Calculations on TlSbSe2 (P63mc) with HSE06 yield a theoretical min. direct gap of 0.26 eV. In experiments on TlSbSe2 (monoclinic, P21), the band gap is 0.82 eV (single crystal). With r2SCAN, we obtain for KOCN (Amm2) a density ρ of 1.73 g/cm^3 and a cohesive energy of 5.08 eV atom⁻¹. With HSE06, we obtain for Ti2ScNaO6 (Pmn21) a magnetization M of 0.00 μ_B/atom. With r2SCAN, we obtain for NaYP2O7 (P21) a V/N of 14.6 Å³/atom. With HSE06, we obtain for ZnMg2TeO6 (R3) a heat of formation of -1.88 eV atom⁻¹. Calculations on SbOCl (P21/c) with r2SCAN yield a magnetization M of 0.00 μ_B/atom. With r2SCAN, we obtain for ScZrTc2 (Fm-3m) a heat of formation of -0.22 eV atom⁻¹. With r2SCAN, we obtain for ordered Rb0.5Na0.5NbO3 (R3m) a magnetization M of 0.00 μ_B/atom. Calculations on Sr2La2Sb3 (I213) with PBEsol, Reuss's bound at 300 K yield a PBEsol Reuss bulk modulus KR at 300 K of 44.7 GPa. Calculations on PbZr2Li (F-43m) with r2SCAN yield a V/N of 22.6 Å³/atom. With r2SCAN, we obtain for AuAgPd2H2 (Cmmm) a heat of formation of -0.05 eV atom⁻¹. Calculations on MgY2Ge2 (P4/mbm) (wavelength: 633, thickness: 10) with PBE, from the optical spectrum yield a Drude plasma frequency of 2.66 eV. With r2SCAN, we obtain for ThZnP2 (P3m1) a density ρ of 6.24 g/cm^3 and a cohesive energy of 4.46 eV atom⁻¹. Calculations on TlLi5B4 (P-3m1) with r2SCAN yield a density ρ of 3.41 g/cm^3, a cohesive energy of 3.62 eV atom⁻¹ and a total DOS at the Fermi energy of 0.208 per eV per atom. Calculations on Cs6OS2 (I4/m) with r2SCAN+rVV10 yield a V/N of 35.6 Å³/atom. With r2SCAN+rVV10, we obtain for InOI (Pmmn) a DOS effective mass of electrons mde of 0.23 m_0, a smallest principal value of the conduction-band effective mass tensor of 0.21 m_0, a heaviest principal electron mass of 0.29 m_0, a vertical energy gap from the conduction band edge to the next band up of 2.21 eV, a valence-band DOS effective mass of 3.49 m_0 and a hole effective mass in the lightest direction of 0.37 m_0. With r2SCAN, we obtain for Bi3Na2KF12 (P3) a density ρ of 6.33 g/cm^3, a decomposition energy ΔEd (compound minus competing phases) of 3 meV/atom and a cohesive energy of 3.90 eV atom⁻¹. Calculations on Li6PbSi (P4/mmm) (compare: mixture) with RPBE against the same mixture yield a RPBE reaction energy for formation from the competing phases of 31 meV/atom. With r2SCAN+rVV10, we obtain for Cr2Tl2O7 (C2/c) a heat of formation of -1.65 eV atom⁻¹. With r2SCAN, from the optical spectrum, we obtain for Pd2YCa (Fm-3m) a Drude plasma frequency of 5.79 eV. Calculations on V2SrTl4O8 (Pnnm) with r2SCAN+rVV10 yield a magnetization M of 0.00 μ_B/atom. With r2SCAN+rVV10, from the optical spectrum, we obtain for Ni2Li2KN2 (Cmmm) a Drude plasma frequency of 4.83 eV. Calculations on ordered Cs0.75K2.25OI (P4/mmm) with r2SCAN+rVV10 yield a magnetization M of 0.00 μ_B/atom. With HSE06, we obtain for Sb4Br3 (P-3) a theoretical min. direct gap of 1.40 eV.